Computed values

Compound & Symmetry & Case & Method & Remark & Result \\
\hline
TaRh & Pmma & Zr substituting for Ta (site 1 of 2), 1 in 12 & r2SCAN & - & density of states within about 0.4 eV of the Fermi energy 0.805 states/eV per atom \\
IrCuAl2 & Cmme & - & HSE06 & - & density of states within about 0.4 eV of the Fermi energy 0.057 states/eV per atom \\
Sc4BBi2 & I4/mmm & point defect Si_Bi, 1 in 10 & HSE06 & - & density of states within about 0.4 eV of the Fermi energy 0.462 states/eV per atom \\
Ti3CrCuTe8 & R3m & - & PBEsol & - & density of states within about 0.4 eV of the Fermi energy 0.484 states/eV per atom; spin polarization ratio near the Fermi energy -1.18 %; largest local magnetic moment (spin contribution) 2.808 Bohr magnetons; mixing enthalpy with respect to F-43m Ti4CuTe8 and F-43m Cr4CuTe8 -4.272 meV/atom \\
IrSn & P-3m1 & - & PBEsol & - & density of states within about 0.4 eV of the Fermi energy 0.440 states/eV per atom \\
Ta15GeCo8 & Imm2 & - & r2SCAN & doubtful: the average over energy may be far from the value at the Fermi level itself, and can even change the other way & density of states within about 0.4 eV of the Fermi energy 0.865 states/eV per atom \\
Pt3Pd3GeSi2 & P3 & - & PBEsol & - & density of states within about 0.4 eV of the Fermi energy 0.213 states/eV per atom \\
rutile VO2 & P42/mnm & P substituting for O, 1 in 16 & r2SCAN & - & density of states within about 0.4 eV of the Fermi energy 0.290 states/eV per atom; spin polarization ratio near the Fermi energy 94.30 %; net spin magnetisation per cell 7 Bohr magnetons; largest local magnetic moment (spin contribution) 1.102 Bohr magnetons \\
Y3ZrRh4 & P4/mmm & point defect Hf_Y (14-fold site), 1 in 12 & PBEsol & - & density of states within about 0.4 eV of the Fermi energy 0.641 states/eV per atom \\
VTaC2 & P3 & Nb substituting for Ta (site 3 of 3), 1 in 9 & r2SCAN & - & density of states within about 0.4 eV of the Fermi energy 0.446 states/eV per atom \\
ScNiZn3 & Pm-3m & point defect Zn_i×, 30-atom cell & mTASK & - & density of states within about 0.4 eV of the Fermi energy 0.370 states/eV per atom \\
Zr3CoPtNiAl3 & P3 & point defect Al_Zr×, 27-atom cell & HSE06 & - & density of states within about 0.4 eV of the Fermi energy 0.343 states/eV per atom \\
1T-NbS2 & - & point defect O_S, 1 in 18 & LDA & - & density of states within about 0.4 eV of the Fermi energy 0.489 states/eV per atom \\
MgYAl4 & P-3m1 & - & GAM & - & density of states within about 0.4 eV of the Fermi energy 0.465 states/eV per atom \\
Fe2CoPt & I-4m2 & point defect Fe_Pt×, 36-atom cell & PBEsol & - & density of states within about 0.4 eV of the Fermi energy 1.095 states/eV per atom; spin polarization ratio near the Fermi energy -35.99 %; largest local magnetic moment (spin contribution) 2.732 Bohr magnetons \\
MgHfFe4 & F-43m & Ni substituting for Fe, 1 in 16 & r2SCAN & - & density of states within about 0.4 eV of the Fermi energy 0.726 states/eV per atom; spin polarization ratio near the Fermi energy -43.52 %; net spin magnetisation per cell 30.63 Bohr magnetons; largest local magnetic moment (spin contribution) 2.453 Bohr magnetons \\
Ti3MoAl2 & P-3m1 & point defect Ti_Mo×, 54-atom cell & BEEF-vdW & - & density of states within about 0.4 eV of the Fermi energy 0.678 states/eV per atom \\
LaThPt4Si4 & C2/m & - & r2SCAN+SOC & - & density of states within about 0.4 eV of the Fermi energy 0.520 states/eV per atom \\
Hf2Si & I4/mcm & - & HSE06 & - & density of states within about 0.4 eV of the Fermi energy 0.308 states/eV per atom \\
Pd3Ge4 & R-3m & point defect Co_Pd (next to 7 Ge and 1 Pd), 1 in 12 & r2SCAN+rVV10 & - & density of states within about 0.4 eV of the Fermi energy 0.363 states/eV per atom \\
Ti2InN & P63/mmc & Pt substituting for Ti, 1 in 16 & LDA & - & density of states within about 0.4 eV of the Fermi energy 0.500 states/eV per atom \\
Pd3S4 & Fd-3m & point defect Cl_S, 1 in 32 & HISS & - & density of states within about 0.4 eV of the Fermi energy 0.252 states/eV per atom \\
NiAs-type TiSe & P6_3/mmc & point defect Hf_Ti, 1 in 18 & r2SCAN & - & density of states within about 0.4 eV of the Fermi energy 0.655 states/eV per atom \\
AgCu8Sn3 & C2 & point defect V_Cu× (site 3 of 5), 48-atom cell & r2SCAN & - & density of states within about 0.4 eV of the Fermi energy 0.255 states/eV per atom \\